{"formula": "adsorbed CCHC(C)CHC on Ru(10-11)", "xc": "rev-vdW-DF2", "shortest C-Ru distance (adsorbate C, surface Ru) [Å]": 2.00, "max. C-C bond length (adsorbate) [Å]": 1.50, "intra-adsorbate C–H bond length [Å]": 1.10}